Calculated properties

At the r2SCAN meta-GGA level, a NiAgAl<sub>2</sub>(1 1 0) slab [P4/mmm, #123] (slab thickness = 8.2 Å) (remark: doubtful) shows a near-Fermi-level density of states (DOS, window half-width ≈ 0.2 eV) of 0.435 states/eV per atom.
According to GGA-PBEsol, Pt-site Cd (CdPt) in L12-ordered CoPt<sub>3</sub> (sublattice concentration 1/24) has a near-Fermi-level density of states (DOS, window half-width ≈ 0.4 eV) of 1.294 states/eV per atom, a spin polarisation in the vicinity of the Fermi level of -46.12 %, a total spin moment per cell of 21.52 Bohr magnetons and a largest single-site spin moment (m<sub>max</sub>) of 1.901 Bohr magnetons.
According to HSE12, a TaGe(0 0 1) slab [P2<sub>1</sub>3, #198] (slab thickness = 5.1 Å) has an E<sub>vac</sub> − E<sub>F</sub> of 4.02 eV.
At the GGA-PBEsol level, Zr-site Na (Na<sub>Zr</sub>) in Zr<sub>2</sub>V<sub>3</sub>Cr [R-3m, #166] (sublattice concentration 1/8) shows a substitution energy E<sub>sub</sub> of 3.63 eV.